First-principles data

Cu<sub>2</sub>Se (copper(I) selenide) [Pn-3m]
functional: PBEsol+D3
remark: doubtful
directional harmonic mean hole mass ⟨1/m<sub>h</sub>*⟩⁻¹: 0.638 m₀
experimental value: Cu2Se (α, Fm-3m): hole mass 0.5 m_e

ordered WS<sub>1.5</sub>Te<sub>0.5</sub> [Imm2], +1% uniaxial strain parallel to [100]
functional: mBJ
directional harmonic mean hole mass ⟨1/m<sub>h</sub>*⟩⁻¹: 2.276 m₀

La<sub>2</sub>ScAlO<sub>6</sub> [P4/mmm], pressurized to 3 GPa
functional: optB86b-vdW
directional harmonic mean hole mass ⟨1/m<sub>h</sub>*⟩⁻¹: 0.754 m₀

TaNbO<sub>5</sub> [Pm], +2% uniaxial strain parallel to [001]
functional: PBEsol
directional harmonic mean hole mass ⟨1/m<sub>h</sub>*⟩⁻¹: 2.016 m₀
strain energy: 1.128 meV atom⁻¹
uniaxial stress (+ tensile, − compressive): 1.720 GPa

BaTiO<sub>3</sub> (barium titanate) [Pm-3m], in the SrTiO<sub>3</sub> lattice
functional: PBEsol
remark: doubtful
directional harmonic mean hole mass ⟨1/m<sub>h</sub>*⟩⁻¹: 1.053 m₀

ordered PbHf<sub>0.5</sub>Ti<sub>0.5</sub>O<sub>3</sub> [P4mm]
functional: PBE+U
directional harmonic mean hole mass ⟨1/m<sub>h</sub>*⟩⁻¹: 0.575 m₀
energy per atom referenced to the Imm2 structure: -7.25 meV atom⁻¹

Sc2InAl2N5 [R-3m], +4.5% biaxial strain in the (0001) plane, other dimensions held
functional: PBEsol
directional harmonic mean hole mass ⟨1/m<sub>h</sub>*⟩⁻¹: 0.599 m₀
strain energy: 65.03 meV atom⁻¹
average in-plane stress (tensile positive): 20.60 GPa

ZnN<sub>2</sub>O<sub>6</sub> [Pa-3], biaxially strained by -1.5% in the (110) plane
functional: PBEsol
directional harmonic mean hole mass ⟨1/m<sub>h</sub>*⟩⁻¹: 3.284 m₀
strain energy: 1.549 meV atom⁻¹
average in-plane stress (tensile positive): -1.028 GPa

Al<sub>2</sub>SnO<sub>5</sub> [P-1]
functional: PBE
directional harmonic mean hole mass ⟨1/m<sub>h</sub>*⟩⁻¹: 2.439 m₀

ordered CaZr<sub>0.5</sub>Ti<sub>0.5</sub>O<sub>3</sub> [I4/m]
functional: WC
remark: doubtful
directional harmonic mean hole mass ⟨1/m<sub>h</sub>*⟩⁻¹: 0.740 m₀

K<sub>2</sub>Li<sub>8</sub>NbVO<sub>10</sub> [P1]
functional: LDA+U
remark: doubtful
directional harmonic mean hole mass ⟨1/m<sub>h</sub>*⟩⁻¹: 2.501 m₀

ordered Mg<sub>0.375</sub>Cd<sub>0.125</sub>Zn<sub>0.5</sub>O [Pm], -1% uniaxial strain parallel to [001]
functional: PBE+D4
directional harmonic mean hole mass ⟨1/m<sub>h</sub>*⟩⁻¹: 0.672 m₀

ordered SrHf<sub>0.5</sub>Ti<sub>0.5</sub>O<sub>3</sub> [Amm2], [001]–[100] shear strain: +1.5%
functional: PBEsol
remark: doubtful
directional harmonic mean hole mass ⟨1/m<sub>h</sub>*⟩⁻¹: 1.347 m₀

Mo2S3Te, sheet, +1.5% biaxial strain in its plane
functional: r2SCAN
directional harmonic mean hole mass ⟨1/m<sub>h</sub>*⟩⁻¹: 2.658 m₀
strain energy: 6.102 meV atom⁻¹
average in-plane stress σ<sub>2D</sub> (+ tensile, − compressive): 2.198 N/m

Sc<sub>2</sub>BiAlO<sub>6</sub> [R3]
functional: PBE
directional harmonic mean hole mass ⟨1/m<sub>h</sub>*⟩⁻¹: 7.089 m₀

21R-silicon carbide, biaxially strained by -2% in the (0001) plane
functional: PBEsol
directional harmonic mean hole mass ⟨1/m<sub>h</sub>*⟩⁻¹: 0.737 m₀
strain energy: 16.20 meV atom⁻¹
average in-plane stress (tensile positive): -12.93 GPa
experimental value: unstrained SiC (phase not stated): hole mass 1 m_e (mean value)

ordered CsAl<sub>0.5</sub>Ga<sub>0.5</sub>S<sub>2</sub> [C2], biaxially strained by +1.2% in the (001) plane
functional: MS2
remark: doubtful
directional harmonic mean hole mass ⟨1/m<sub>h</sub>*⟩⁻¹: 2.749 m₀

Rb<sub>5</sub>CuSe<sub>3</sub> [P-62m], +3% biaxial strain in (11-20), no Poisson relaxation
functional: PBE
remark: doubtful: the gap is so narrow that the bands may be inverted
directional harmonic mean hole mass ⟨1/m<sub>h</sub>*⟩⁻¹: 2.876 m₀

ScInGaN3 [P3m1]
functional: WC
directional harmonic mean hole mass ⟨1/m<sub>h</sub>*⟩⁻¹: 0.671 m₀

MgFBr [P6<sub>3</sub>/mmc], +1.2% uniaxial strain parallel to [1-100]
functional: PBEsol
directional harmonic mean hole mass ⟨1/m<sub>h</sub>*⟩⁻¹: 1.558 m₀
strain energy: 0.028 meV atom⁻¹
uniaxial stress (+ tensile, − compressive): 0.047 GPa

ordered Hf<sub>0.25</sub>Ti<sub>0.75</sub>O<sub>2</sub> [Cm], biaxially strained by -2.4% in the (001) plane
functional: WC
directional harmonic mean hole mass ⟨1/m<sub>h</sub>*⟩⁻¹: 3.073 m₀

ordered ScGa<sub>0.5</sub>Al<sub>0.5</sub>O<sub>3</sub> [Cm], +3.6% biaxial strain in (100), no Poisson relaxation
functional: PBEsol
remark: doubtful
directional harmonic mean hole mass ⟨1/m<sub>h</sub>*⟩⁻¹: 2.574 m₀

ordered Sn<sub>0.2</sub>Si<sub>0.8</sub>C [P3m1]
functional: PBEsol
directional harmonic mean hole mass ⟨1/m<sub>h</sub>*⟩⁻¹: 0.598 m₀
Hill shear modulus: 151.3 GPa
E<sub>Hill</sub>: 361.6 GPa
elastic tensor component C<sub>11</sub>: 424.3 GPa
elastic tensor component C<sub>12</sub>: 98.05 GPa

YIn<sub>2</sub>AlN<sub>4</sub> [Pm]
functional: PBEsol
directional harmonic mean hole mass ⟨1/m<sub>h</sub>*⟩⁻¹: 1.520 m₀